We ran HSE06 on r²SCAN geometries on an O atom (bonded to 4 Zn; 3.91 Å from the defect) at interstitial H (charge +1; as a hydroxyl; nearest metals Zn at 2.4 Å, Zn at 2.4 Å, Zn at 2.5 Å, Zn at 2.9 Å and Zn at 2.9 Å) in amorphous ternary oxide containing indium and zinc in a mole ratio of 1 to 3 (remark: such values missed their lab check; a learned potential made the glass) and found that its oxygen-17 quadrupolar coupling C_Q is 2.32 MHz. We ran PBE0-D3(BJ)//ωB97X-D3(BJ) on the gas-phase dissociative ionization e⁻ + Si(NEtMe)(OMe)3 → Si(NEtMe)(OMe)2⁺ + OCH3 + 2 e⁻ (remark: not checked against measurements) and found that its thermochemical threshold at 0 K is 10.60 eV. When tetrakis(ethylmethylamido)hafnium adsorbed on a full inhibitor layer of trimethoxy(propyl)silane (bound by Si(nPr)(OMe)3 + H* → SiC5H13O2* + CH4O; 2.5 per nm²), less one molecule per cell, on amorphous HfO2 with 6.7 OH per nm² (1.19 nm² cell) is calculated with transition-state theory on r²SCAN+rVV10 (remark: not checked against measurements; crowded by its periodic images; one patch of a glass that a learned potential made; with estimated vibrations), the Ea(molecular desorption, 250 °C) in the Arrhenius rate law is 0.87 eV, the log10 of the prefactor of molecular desorption in s⁻¹ at 250 °C is 20.4, the lg(k_des/s⁻¹), molecular desorption, T = 150 °C is 10.0 and the lg(k_des/s⁻¹), molecular desorption, T = 250 °C is 12.0. We ran ωB97M-V//ωB97X-D3(BJ) on the gas-phase dissociative ionization e⁻ + C2H3Cl → C2H3⁺ + Cl + 2 e⁻ (parent molecule: chloroethylene) and found that its thermochemical threshold at 0 K is 12.52 eV. When the gas-phase reaction YCp2(SMe) → YCp2 + SMe is calculated with a collision-limit estimate on ωB97M-V//PBE0-D3(BJ) (remark: not checked against measurements), the log10 of the upper limit to the high-pressure-limit rate constant (s⁻¹) at 200 °C is -24.1, the log10 of the upper limit to the high-pressure-limit rate constant (s⁻¹) at 300 °C is -16.6 and the log10 of the upper limit to the high-pressure-limit rate constant (s⁻¹) at 400 °C is -11.3. We ran rev-vdW-DF2 on CHCC on the Si-terminated PtSi(011) surface (axes b < a < c) and found that its shortest C–Si bond length between adsorbate and surface is 1.79 Å, its largest C-C bond length inside the adsorbate is 1.35 Å and its internal C-H bond length of the adsorbate is 1.09 Å. When the gas-phase DEA reaction RhH(PF3) + e⁻ → Rh(PF3) + H⁻ is calculated with B2GP-PLYP-D3(BJ)//ωB97X-D3(BJ) (remark: not checked against measurements), the thermochemical threshold at 0 K is 2.21 eV. When the aqueous reaction Si(OH)2(OSiH3)(CH(CH3)2) + HF → SiF(OH)2(CH(CH3)2) + SiH3(OH) (undissociated solutes at 1 mol L⁻¹ in pure water, no explicit solvent molecules) is calculated with DLPNO-CCSD(T)/CBS//B3LYP-D4 plus ωB97M-V/SMD solvation (remark: checked against only a few measurements; the continuum hydrates HF too weakly), the Gibbs free energy of reaction at 25 °C is -30.0 kJ mol⁻¹.